Formula & System & Theory & Remark & EB(Zn 2p) − ⟨EB(Zn 2p, defect-free film)⟩ [eV] \\
\hline
amorphous form of InGaZnO4 & Zn atom (with a share of the trapped electrons; neighbours O at 2.01, 2.01 and 2.22 Å; nearest metal Ga at 2.48 Å; 3.75 Å from the defect) at interstitial H (charge -1; as a hydroxyl; nearest metals Ga at 2.4 Å, Ga at 2.5 Å, Zn at 2.8 Å, Ga at 2.9 Å and Ga at 3.1 Å) & LAK ΔSCF on r²SCAN geometries & not checked against measurements; a learned potential made the glass; metals trap two of the electrons, and in HSE06 such forms are almost never as stable as charge +1; without the cell's charged background, about 0.2 eV higher per unit of positive charge & 0.07 \\